| Crystal | Space group | Case | Functional | Remark | Result |
|---|---|---|---|---|---|
| boron arsenide | No. 216 | germanium on the boron sublattice at the B-core 90° Shockley partial dislocation, Burgers vector 1/6⟨112⟩, line along ⟨110⟩, glide plane (111), core structure: glide set, with the double-period reconstruction, one defect per 13.5 Å of line | r2SCAN | - | nearest-neighbor distance of Ge in bulk, q = +1 2.32 angstrom; Lowdin charge of Ge, bulk defect in charge state +1 0.14 e |
| interstitial germanium impurity in amorphous hydrogenated silicon-rich nitride (SiN:H, 13% H) | - | charge +1 e, most stable site in each amorphous cell, cell-averaged | r2SCAN | this method missed its lab check; the glass is a bond-switching model; an electronic state is unsure | d_NN of Ge 1.72 angstrom |
| silicon | No. 227 | Ge substituting for Si at the vacancy-type Frank partial dislocation, Burgers vector 1/3⟨111⟩, line along ⟨110⟩, fault plane (111), core structure: 5/7 ring, with every atom fourfold, one defect per 15.4 Å of line | r2SCAN | - | d_NN(Ge) at the dislocation core, q = 0 2.42 angstrom; Löwdin charge on Ge at the dislocation core in charge state 0 -0.07 e; distance of the lowest-energy site from the dislocation core centre, charge state 0 3.7 angstrom; Voronoi excess volume, before segregation, of its most favourable core site at charge 0 9.8 % |
| an extra Ge atom in amorphous Ta3N5 | - | charge +4, mean over cells' lowest sites | r2SCAN | this method missed its lab check; a learned potential made the glass | d_NN of Ge 1.82 angstrom |
| tantalum | No. 229 | Ge solute substituting for Ta at the 71° mixed dislocation with Burgers vector 1/2⟨111⟩, 1/2⟨111⟩(110) slip system, dislocation line along ⟨111⟩, one defect every 8.5 Å along the dislocation | PBEsol | - | d_NN(Ge) at the dislocation core 2.57 angstrom; Löwdin Q(Ge), core site -0.40 e; distance of the lowest-energy site from the dislocation core centre 1.4 angstrom; ΔV/V (Voronoi) of its most favorable site in the clean core -4.4 % |